Calculated properties

r²SCAN predicts that an O atom (bonded to 2 In and 1 Ga; 3.79 Å from the defect) at interstitial H (charge +1; as a hydroxyl; nearest metals Ga at 2.3 Å, In at 2.5 Å, In at 2.5 Å, Ga at 2.7 Å and Ga at 2.9 Å) in In-Ga-O in the amorphous phase (In:Ga at. ratio 1:2) (remark: not checked against measurements; a learned potential made the glass; without the cell's charged background, about 0.2 eV higher per unit of positive charge; with the core hole its sign may differ) has an initial-state O 1s binding-energy shift (relative to its element's mean in the defect-free film) of 0.30 eV and an initial-state O 1s binding-energy shift (relative to the same atom without the defect) of 0.14 eV.
r²SCAN gives an O atom (bonded to 2 In and 2 Zn; 3.26 Å from the defect) at an O vacancy (charge 0; the missing O was bonded to 2 In and 2 Ga; nearest metals Ga at 1.7 Å, In at 1.8 Å, In at 2.4 Å, Ga at 2.5 Å and In at 3.3 Å) in amorphous InGaZnO4 of low density (5.53 g/cm³) (remark: not checked against measurements; a learned potential made the glass; with the core hole its sign may differ) an initial-state O 1s binding-energy shift (relative to its element's mean in the defect-free film) of -0.36 eV and an initial-state O 1s binding-energy shift (relative to the same atom without the defect) of 0.04 eV.
r²SCAN predicts that an O atom (neighbours Zn at 1.93 Å (which has 4 O), In at 2.08 Å (5 O), Zn at 2.12 Å (4 O), In at 2.24 Å (6 O); 2.93 Å from the defect) at an O vacancy (charge +2; the missing O was bonded to 1 In and 3 Zn; nearest metals Zn at 2.3 Å, Zn at 2.3 Å, Zn at 2.5 Å, In at 2.5 Å and Zn at 3.0 Å) in In-Zn-O in the amorphous phase (In:Zn at. ratio 1:1) (remark: not checked against measurements; a learned potential made the glass; without the cell's charged background, about 0.2 eV higher per unit of positive charge; with the core hole its sign may differ) has an initial-state O 1s binding-energy shift (relative to its element's mean in the defect-free film) of 0.21 eV and an initial-state O 1s binding-energy shift (relative to the same atom without the defect) of 0.99 eV.
r²SCAN predicts that an O atom (bonded to 4 In; 3.39 Å from the defect) at interstitial H (charge +1; as a hydroxyl; nearest metals In at 2.5 Å, Ga at 2.7 Å, In at 2.7 Å, In at 2.8 Å and In at 3.1 Å) in amorphous multicomponent oxide with In, Ga and Zn cations in a mole ratio of 2:1:1 (remark: not checked against measurements; a learned potential made the glass; without the cell's charged background, about 0.2 eV higher per unit of positive charge; with the core hole its sign may differ) has an initial-state O 1s binding-energy shift (relative to its element's mean in the defect-free film) of -0.40 eV and an initial-state O 1s binding-energy shift (relative to the same atom without the defect) of 0.21 eV.
r²SCAN gives an O atom (bonded to 1 In, 1 Ga and 1 Zn; 2.40 Å from the defect) at interstitial H (charge -1; as H on metal; nearest metals Zn at 1.7 Å, Ga at 1.7 Å, Zn at 2.3 Å, Zn at 2.7 Å and Ga at 3.1 Å) in amorphous multicomponent oxide with In, Ga and Zn cations in a mole ratio of 4:1:1 (remark: not checked against measurements; a learned potential made the glass; usually not the lowest form at this charge; without the cell's charged background, about 0.2 eV higher per unit of positive charge; with the core hole its sign may differ) an initial-state O 1s binding-energy shift (relative to its element's mean in the defect-free film) of -0.24 eV and an initial-state O 1s binding-energy shift (relative to the same atom without the defect) of -0.39 eV.
r²SCAN predicts that an O atom (bonded to 2 In and 2 Ga; 3.20 Å from the defect) at interstitial H (charge -1; as H on metal; nearest metals Ga at 1.7 Å, In at 2.0 Å, Ga at 3.1 Å, Ga at 3.2 Å and Ga at 3.2 Å) in amorphous In-Ga oxide (In:Ga = 1:5) (remark: not checked against measurements; a learned potential made the glass; usually not the lowest form at this charge; includes a lasting rearrangement of the glass; without the cell's charged background, about 0.2 eV higher per unit of positive charge; with the core hole its sign may differ) has an initial-state O 1s binding-energy shift (relative to its element's mean in the defect-free film) of 0.16 eV and an initial-state O 1s binding-energy shift (relative to the same atom without the defect) of -0.02 eV.
r²SCAN predicts that an O atom (bonded to 1 Ga and 2 Zn; 2.79 Å from the defect) at an O vacancy (charge 0; the missing O was bonded to 2 In and 2 Zn; nearest metals Zn at 1.7 Å, In at 1.7 Å, In at 2.3 Å, Zn at 3.0 Å and Ga at 3.5 Å) in amorphous multicomponent oxide with In, Ga and Zn cations in a mole ratio of 1:1:2 (remark: not checked against measurements; a learned potential made the glass; the structure isn't a minimum in HSE06; with the core hole its sign may differ) has an initial-state O 1s binding-energy shift (relative to its element's mean in the defect-free film) of -0.60 eV and an initial-state O 1s binding-energy shift (relative to the same atom without the defect) of -0.02 eV.
r²SCAN predicts that an O atom (neighbours Zn at 1.97 Å (which has 4 O), Zn at 1.99 Å (4 O), Zn at 2.01 Å (4 O), Zn at 2.03 Å (4 O)) in amorphous multicomponent oxide with In, Ga and Zn cations in a mole ratio of 1:1:4 (defect-free, quenched sample 3) (remark: not checked against measurements; a learned potential made the glass) has an initial-state O 1s binding-energy shift (relative to its element's mean in the defect-free film) of -0.35 eV.
r²SCAN gives an O atom (bonded to 2 Ga and 1 Zn; 3.40 Å from the defect) at an O vacancy (charge 0; the missing O was bonded to 3 Ga; nearest metals Ga at 1.4 Å, Ga at 1.7 Å, Ga at 2.1 Å, Ga at 3.5 Å and Ga at 3.5 Å) in amorphous In-Ga-Zn oxide (In:Ga:Zn = 1:3:2) (remark: not checked against measurements; a learned potential made the glass; with the core hole its sign may differ) an initial-state O 1s binding-energy shift (relative to its element's mean in the defect-free film) of -0.39 eV and an initial-state O 1s binding-energy shift (relative to the same atom without the defect) of -0.17 eV.
r²SCAN predicts that an O atom (bonded to 4 In; 3.46 Å from the defect) at an O vacancy (charge +2; the missing O was bonded to 3 In; nearest metals In at 2.1 Å, In at 2.2 Å, In at 2.6 Å, In at 2.7 Å and Zn at 3.6 Å) in amorphous multicomponent oxide with In, Ga and Zn cations in a mole ratio of 3:1:2 (remark: not checked against measurements; a learned potential made the glass; without the cell's charged background, about 0.2 eV higher per unit of positive charge; with the core hole its sign may differ) has an initial-state O 1s binding-energy shift (relative to its element's mean in the defect-free film) of 0.58 eV and an initial-state O 1s binding-energy shift (relative to the same atom without the defect) of 0.24 eV.
r²SCAN gives an O atom (bonded to 1 In and 2 Ga; 3.27 Å from the defect) at interstitial H (charge +1; as a hydroxyl; nearest metals Zn at 2.5 Å, Zn at 2.7 Å, Zn at 2.8 Å, In at 2.9 Å and Ga at 3.6 Å) in amorphous multicomponent oxide with In, Ga and Zn cations in a mole ratio of 4:2:3 (remark: not checked against measurements; a learned potential made the glass; without the cell's charged background, about 0.2 eV higher per unit of positive charge; with the core hole its sign may differ) an initial-state O 1s binding-energy shift (relative to its element's mean in the defect-free film) of 0.37 eV and an initial-state O 1s binding-energy shift (relative to the same atom without the defect) of 0.01 eV.
r²SCAN gives an O atom (bonded to 3 Ga; 3.21 Å from the defect) at an O vacancy (charge 0; the missing O was bonded to 3 Ga; nearest metals Ga at 1.6 Å, Ga at 1.6 Å, Ga at 2.3 Å, Ga at 3.3 Å and Ga at 3.7 Å) in Ga-Zn-O in the amorphous phase (Ga:Zn at. ratio 5:1) (remark: not checked against measurements; a learned potential made the glass; with the core hole its sign may differ) an initial-state O 1s binding-energy shift (relative to its element's mean in the defect-free film) of 0.87 eV and an initial-state O 1s binding-energy shift (relative to the same atom without the defect) of -0.15 eV.